- rubidium lithium ruthenium fluoride RbLiRuF₆ [P312, no. 149]: DFT (PBEsol) magnetic moment 0.22 μB per atom
- Fe₄Pt₃Ni intermetallic [P4/mmm, no. 123], (110) facet, t_film = 5.6 Å: SOGGA magnetic moment 1.75 μB per atom
- Ta₂MnRu intermetallic [P4/mmm, no. 123], (110) facet, t_film = 8.7 Å: DFT (PBEsol) magnetic moment 0.00 μB per atom
- Ir4CoAl5 [P4/mmm], (110) surface, 8.4 Å film: HSE12s magnetic moment 0.14 μB per atom
- manganese tin selenide MnSnSe₄ [C2/m, no. 12]: optB86b-vdW magnetic moment 0.48 μB per atom
- manganese mercury telluride MnHgTe₂ [R3̄m, no. 166], (112̄0) facet, t_film = 5.7 Å: HSEsol magnetic moment 0.89 μB per atom
- Mn₆GeSi [Pm3̄, no. 200]: r²SCAN+rVV10 (remark: doubtful: the run may have ended in a false, metastable or unconverged electronic or spin state) magnetic moment 1.29 μB per atom
- CoPt₄Cu₅ intermetallic [P1̄, no. 2]: MS-B86bl magnetic moment 0.29 μB per atom
- double perovskite Ca₂CrSbO₆, (010) facet, t_film = 11.0 Å: WC magnetic moment 0.20 μB per atom
- Ni4Zn, (110) film, about 12 Å thick ({210} on the underlying cubic axes), with Cu for the outermost Ni: HSE06 hybrid DFT magnetic moment 0.48 μB per atom
- lithium nickel oxide Li₂NiO₂, (0001)-oriented film, approximately 10 Å thick, with Cu on the outermost Li sites: DFT (PBEsol) magnetic moment 0.38 μB per atom
- KFeAs [P4/nmm], (100) surface, 3.8 Å film: DFT (PBEsol) magnetic moment 0.63 μB per atom
- cobalt nickel arsenide Co₂Ni₃As₂, (010)-oriented film, thickness t ≈ 11 Å (ordered-cell indices): DFT (PBEsol) magnetic moment 0.28 μB per atom
- rubidium chromium selenide RbCrSe₂ [P3̄m1, no. 164], (112̄0) facet, t_film = 5.7 Å: mBEEF magnetic moment 0.75 μB per atom
- Co2PdNi3 [C2/m], (010) surface, 11.4 Å film: r2SCAN meta-GGA magnetic moment 1.12 μB per atom
- VCr₃Fe₁₀ intermetallic [Amm2, no. 38]: DFT (PBEsol) magnetic moment 1.38 μB per atom
- LuVO₃ perovskite, (001) facet, t_film = 5.1 Å: WC magnetic moment 0.40 μB per atom
- CoNiCu2 [P-6m2], (11-20) surface, 7.4 Å film: r2SCAN meta-GGA magnetic moment 0.57 μB per atom
- CoCuInBi [Pmc21], (110) surface, 6.4 Å film: BEEF-vdW magnetic moment 0.26 μB per atom
- Cs₂ReFBr₅ [I4mm, no. 107], (100) facet, t_film = 3.7 Å: DFT (PBEsol) (remark: not the ground state) magnetic moment 0.33 μB per atom
- MgCoO3 [R-3], (0001) surface, 18.0 Å film: r²SCAN+rVV10 magnetic moment 0.20 μB per atom
- CrCu8 [I4/mmm], (110) surface, 10.8 Å film: r²SCAN+rVV10 magnetic moment 0.46 μB per atom
- V2Cr2GaSe8 [Imm2], (110) surface, 15.1 Å film: HSEsol magnetic moment 0.69 μB per atom
- manganese rhodium boride Mn₂Rh₆B [Fm3̄m, no. 225], (111) facet, t_film = 13.4 Å: HSE06 hybrid DFT magnetic moment 1.17 μB per atom